DFT results

| Crystal | Symmetry | Case | Functional | Surface energy σ [J/m^2] |
|---|---|---|---|---|
| Ti5Sn3O | P63/mcm | (10-11) surface | DFT (r2SCAN) | 1.43 |